DFT results

Crystal, Space group, Method, Calculated smallest direct gap [eV], Hole mass (harmonic mean over directions) [m_e]
Al5AsSb4, Imm2, HSE12s+SOC, 1.472, 0.205